Simulation summary

Crystal & Symmetry & Method & Result \\
\hline
tetragonal ordered MgIn$_{0.25}$Ga$_{3.75}$ & P4/mmm & r2SCAN meta-GGA & ω$_{p}$ 8.41 eV; root-mean-square Fermi velocity 12.1 ×10⁵ m/s; bulk resistivity × electron mean free path 8.88 ×10⁻¹⁶ Ω m²; ħω_p,min 7.78 eV; highest plasma frequency ω$_{p}$ in any direction 8.71 eV; resistivity–mean free path product along the best axis 8.33 ×10⁻¹⁶ Ω m² \\
tetragonal Sc$_{3}$Se & I$\bar{4}$ & r2SCAN meta-GGA & magnetization 0.085 T; DOS spin polarization at E$_{F}$ 26 % \\